First-principles data

PBE0-D3(BJ)//ωB97X-D3(BJ) gives gaseous Mg(OiPr)2 (name: diisopropoxomagnesium) (remark: not checked against measurements) an IE_v of 8.66 eV, an adiabatic IP of 8.62 eV, an adiabatic EA of 0.56 eV and a vertical detachment energy of the anion of 1.42 eV.
CCSD(T)//ωB97X-D3(BJ) predicts that gaseous GaMe2(SiCl3) (name: dimethyl(trichlorosilyl)gallium) (remark: not checked against measurements) has an IE_v of 9.45 eV, an adiabatic IP of 8.55 eV, a vertical electron affinity EA_v of 0.51 eV, an adiabatic EA of 1.08 eV and a vertical detachment energy of the anion of 1.91 eV.